Simulation summary

r²SCAN with semicore states predicts that an O atom (bonded to 1 In, 2 Ga and 1 Zn at 1.85 to 2.28 Å) in reduced-density amorphous InGaZnO4 (ρ = 5.53 g cm⁻³) (defect-free, quenched sample 3) (remark: such values missed their lab check; a learned potential made the glass) has a ¹⁷O C_Q of -2.20 MHz. ωB97M-V with measured sublimation enthalpies predicts that the reaction RuOF4(g) + 2 H2O(g) → Ru(s) + 3/2 O2(g) + 4 HF(g) (remark: this method missed its lab check) has a reaction enthalpy ΔH at T = 298 K of 0.85 eV. ωB97X-D3(BJ) predicts that gaseous NiH(OH)(CO)3 has a μ of 2.52 D. r²SCAN on r²SCAN+rVV10 geometries gives the adsorbed product of the step Hf-O-H* + Zr(NMe2)4 → Hf-O-Zr(NMe2)3* + HNMe2 (earlier: HfCl4 binds at O-H and loses Cl as HCl, then H2O replaces the grafted group's Cl with OH, releasing HCl (three times)) on (101)-oriented α-cristobalite SiO2 with a single-silanol surface concentration of 4.9 × 10¹⁴ cm⁻² (coverage 0.61 per nm²) (remark: the product may have lower forms) a change in vacuum level on adsorption (after minus before) of -0.66 eV. CCSD(T)//PBE0-D3(BJ) predicts that the gas-phase reaction BMe3(OH2) → BMe3 + H2O has a bond dissociation enthalpy at 298 K of 8.8 kJ mol⁻¹. transition-state theory on ωB97M-V//r²SCAN+rVV10 with a CCSD(T) cluster correction predicts that the reaction SiHCl(g) + H* → SiH2Cl* (insertion in a surface bond) at a surface Ge atom next to Ge on H-covered Si(001)-2×1 (2.36 nm² cell) (remark: not checked against measurements; a lower path may exist) has a common logarithm of the barrier-crossing frequency per free site, in s⁻¹, from the gas at 1 Torr and 400 °C of 4.7, a common logarithm of the barrier-crossing frequency per free site, in s⁻¹, from the gas at 1 Torr and 600 °C of 4.2, a common logarithm of the barrier-crossing frequency per free site, in s⁻¹, from the gas at 1 Torr and 800 °C of 3.9, a common logarithm of the barrier-crossing frequency per free site, in s⁻¹, from the gas at 1 Torr and 1000 °C of 3.7, a base-10 logarithm of the rate constant (s⁻¹) at 400 °C, with the adsorbed state as the initial state of 11.4 and a base-10 logarithm of the rate constant (s⁻¹) at 600 °C, with the adsorbed state as the initial state of 11.9. HSE06 + Boltzmann transport with a constant mean free path predicts that LiLaBi2 (space group P4/nmm, no. 129) (r2SCAN structure) (remark: the same calculation in r2SCAN missed its lab check; without dispersion, so weakly bound layers or chains may lie too far apart; so anisotropic that a polycrystal's value can lie far from the mean) has an apparent charge-carrier density from the modulus of the mean Hall constant at 295 K of 0.555 ×10²² cm⁻³ and a carrier Hall mobility normalised to a mean free path of 1 nm at 295 K of 3.63 cm²/(V s). r²SCAN+rVV10 predicts that antipolar orthorhombic (Pbca) ZrO2 with Ti on 6.25% of the cation sites (clamped to the polar phase's (111) plane at +1% biaxial strain, in its own lowest orientation, one quasi-random Zr30Ti2O64 cell) has a Ti effective coordination number of 6.2, a mean bond distance of Ti to its bonded neighbours of 2.049 Å, a Zr effective coordination number of 6.8, a mean bond distance of Zr to its bonded neighbours of 2.156 Å, an O effective coordination number of 3.4 and a mean bond distance of O to its bonded neighbours of 2.146 Å. r2SCAN meta-GGA gives Zn at the coincidence interface of Cu(111) with Ru(0001) (substituting for Cu 3.2 Å from the interface plane, one solute atom per 0.72 nm², matched at 13:12 surface cells, rotated by 16.1°, Ru strained by -2.7% and -2.7%) (remark: not checked against measurements; an idealized interface, with no sites tried inside the Ru) a segregation energy ΔE_seg from a bulk Cu substitutional site (negative if bound) of -0.02 eV. r2SCAN meta-GGA gives Li2Ga (space group Cmcm) (r2SCAN structure, axes c < a < b) a ρλ along the a axis at constant λ of 16.8 ×10⁻¹⁶ Ω m², a ρλ along the b axis at constant λ of 21.0 ×10⁻¹⁶ Ω m², a (ρ₀λ)_c, constant mean free path of 11.8 ×10⁻¹⁶ Ω m² and a constant-mean-free-path ρλ (harmonic mean over the three principal axes) of 15.6 ×10⁻¹⁶ Ω m². RPBE on r²SCAN+rVV10 geometries predicts that Bi adatom on a free-standing 1H-WS2 monolayer with a nearest-neighbour S divacancy in the top layer (remark: the same calculation in r2SCAN+rVV10 missed its lab check) has a binding strength at the deepest site, measured from the isolated atom (positive if bound) of 1.87 eV, a transition-state energy for penetration relative to the free atom of 6.00 eV, an energy at the most stable site relative to an adatom on the pristine sheet of -1.95 eV and an energy at the top of the pass-through path measured from the adatom state on the pristine monolayer of 5.93 eV. r2SCAN meta-GGA predicts that a Si vacancy near the Si4O5N2/Si(001) interface (1.8 Å into the Si from interface 2, at a site bonded to 4 Si) (remark: one site in one model; shallow levels aren't counted; includes a wider rearrangement of the stack) has an equilibrium trap charge state with E_F at E_v of Si of 0.00 e and an equilibrium charge state at E_F = E_C in Si of -1 e. RPBE//rev-vdW-DF2 gives the elementary step HF* → F* + H* over the silicon-terminated (10-11) facet of hexagonal MoSi2 a barrier height from the adsorbed reactant to the transition state of 0.52 eV and a TS energy vs. gas-phase reactant of 0.45 eV. PBE0-D3(BJ)//ωB97X-D3(BJ) gives the gas-phase dissociative ionization e⁻ + Si(nPr)Cl2 → SiCl2 + nPr⁺ (rearranged) + 2 e⁻ (remark: not checked against measurements) a 0 K thermochemical threshold energy of 9.23 eV. r²SCAN+rVV10//rev-vdW-DF2 predicts that the reaction CH3OH* → CH3* + OH* on Rh(111) (remark: the same calculation in rev-vdW-DF2 missed its lab check; the slab's lower magnetic state isn't used) has a barrier height from the adsorbed reactant to the transition state of 1.92 eV and a TS energy vs. gas-phase reactant of 1.10 eV. scalar-relativistic LDA gives an isolated pair of neutral Li and Na atoms (lowest electronic state found, relative to the separate atoms) (remark: not checked against measurements) an interaction energy at a separation of 0.25 Å of 532.0 eV, an interaction energy at a separation of 0.3 Å of 366.2 eV, an interaction energy at a separation of 0.35 Å of 267.9 eV, an interaction energy at a separation of 0.4 Å of 205.8 eV, an interaction energy at a separation of 0.45 Å of 161.8 eV and an interaction energy at a separation of 0.5 Å of 127.0 eV.